Computed values

r²SCAN run on amorphous In-Zn mixed oxide with a molar In-to-Zn ratio of 1:1, Zn atom (bonded to 4 O at 1.94 to 2.03 Å), defect-free, quenched sample 6 (remark: such values missed their lab check; a learned potential made the glass) finished: quadrupole coupling C_Q of ⁶⁷Zn = 13.4 MHz, field-gradient asymmetry η = 0.24
HSE06 on r²SCAN geometries run on amorphous Ga-Zn mixed oxide with a molar Ga-to-Zn ratio of 1:2, Zn atom (bonded to 4 O; to 3 O without the defect; 3.69 Å from the defect) at an O vacancy (charge +2; the missing O was bonded to 3 Zn; nearest metals Zn at 2.1 Å, Zn at 2.7 Å, Zn at 2.7 Å, Ga at 3.2 Å and Zn at 3.3 Å) (remark: such values missed their lab check; a learned potential made the glass; includes a lasting rearrangement of the glass) finished: quadrupole coupling C_Q of ⁶⁷Zn = 27.4 MHz
HSE06 on r²SCAN geometries run on amorphous Ga-Zn mixed oxide with a molar Ga-to-Zn ratio of 2:1, Zn atom (bonded to 3 O; to 4 O without the defect; 3.69 Å from the defect) at an O vacancy holding one H (charge -1; as H on metal; the missing O was bonded to 2 Ga and 1 Zn; nearest metals Zn at 1.8 Å, Ga at 1.8 Å, Ga at 2.4 Å, Ga at 3.0 Å and Ga at 3.2 Å) (remark: such values missed their lab check; a learned potential made the glass; it may ionize in a larger cell; metals trap two of the electrons) finished: quadrupole coupling C_Q of ⁶⁷Zn = 36.6 MHz
r²SCAN run on amorphous In-Ga-Zn-O (In:Ga:Zn = 2:3:1), Zn atom (bonded to 5 O at 1.97 to 2.19 Å), defect-free, quenched sample 6 (remark: such values missed their lab check; a learned potential made the glass) finished: quadrupole coupling C_Q of ⁶⁷Zn = 14.5 MHz, field-gradient asymmetry η = 0.65
LAK on r²SCAN geometries run on amorphous In-Ga-Zn-O (In:Ga:Zn = 3:1:2), Zn atom (bonded to 4 O; 3.95 Å from the defect) at interstitial H (charge -1; as H on metal; nearest metals In at 1.9 Å, In at 2.0 Å, Zn at 2.3 Å, Zn at 2.8 Å and In at 3.2 Å) (remark: such values missed their lab check; a learned potential made the glass; usually not the lowest form at this charge) finished: quadrupole coupling C_Q of ⁶⁷Zn = -27.9 MHz
r²SCAN run on amorphous In-Ga-Zn-O (In:Ga:Zn = 2:1:3), Zn atom (bonded to 4 O; 2.75 Å from the defect) (the lower in coupling of 2 such) at interstitial H (charge +1; as a hydroxyl; nearest metals In at 2.5 Å, Zn at 2.6 Å, In at 2.6 Å, Zn at 2.7 Å and Zn at 2.8 Å) (remark: such values missed their lab check; a learned potential made the glass) finished: quadrupole coupling C_Q of ⁶⁷Zn = -21.1 MHz, field-gradient asymmetry η = 0.56
HSE06 on r²SCAN geometries run on amorphous In-Zn oxide (In:Zn = 1:5), Zn atom (bonded to 4 O; 3.82 Å from the defect) at an O vacancy (charge 0; the missing O was bonded to 4 Zn; nearest metals Zn at 1.6 Å, Zn at 1.8 Å, Zn at 1.8 Å, Zn at 2.2 Å and Zn at 2.7 Å) (remark: such values missed their lab check; a learned potential made the glass; it may ionize in a larger cell; the sign means little, as η is near 1) finished: quadrupole coupling C_Q of ⁶⁷Zn = -23.7 MHz
r²SCAN run on amorphous In-Zn mixed oxide with a molar In-to-Zn ratio of 2:1, Zn atom (bonded to 4 O; 3.56 Å from the defect) at an O vacancy (charge 0; the missing O was bonded to 2 In and 1 Zn; nearest metals In at 1.5 Å, In at 1.9 Å, Zn at 2.1 Å, Zn at 3.6 Å and In at 3.6 Å) (remark: such values missed their lab check; a learned potential made the glass; includes a lasting rearrangement of the glass) finished: quadrupole coupling C_Q of ⁶⁷Zn = 28.8 MHz, field-gradient asymmetry η = 0.81
r²SCAN run on amorphous Ga-Zn mixed oxide with a molar Ga-to-Zn ratio of 1:1, Zn atom (bonded to 5 O; 2.75 Å from the defect) at interstitial H (charge -1; as H on metal; nearest metals Zn at 1.7 Å, Ga at 1.8 Å, Zn at 2.6 Å, Ga at 2.7 Å and Zn at 2.7 Å) (remark: such values missed their lab check; a learned potential made the glass; usually not the lowest form at this charge; the sign means little, as η is near 1) finished: quadrupole coupling C_Q of ⁶⁷Zn = 12.8 MHz, field-gradient asymmetry η = 0.97
HSE06 on r²SCAN geometries run on amorphous Ga-Zn oxide (Ga:Zn = 1:5), Zn atom (bonded to 4 O at 1.91 to 2.03 Å), defect-free, quenched sample 7 (remark: such values missed their lab check; a learned potential made the glass) finished: quadrupole coupling C_Q of ⁶⁷Zn = -18.6 MHz
HSE06 on r²SCAN geometries run on amorphous In-Ga-Zn-O (In:Ga:Zn = 5:1:3), Zn atom (bonded to 4 O at 1.95 to 2.10 Å), defect-free, quenched sample 6 (remark: such values missed their lab check; a learned potential made the glass) finished: quadrupole coupling C_Q of ⁶⁷Zn = 18.8 MHz
r²SCAN run on amorphous In-Zn mixed oxide with a molar In-to-Zn ratio of 1:3, Zn atom (bonded to 4 O at 1.88 to 2.02 Å), defect-free, quenched sample 6 (remark: such values missed their lab check; a learned potential made the glass) finished: quadrupole coupling C_Q of ⁶⁷Zn = 25.9 MHz, field-gradient asymmetry η = 0.54